Ir2CS (space group P63/mmc)
functional: DFT (LDA)
remark: doubtful: it includes the strain energy of another functional's geometry
ΔHf: 0.66 eV/atom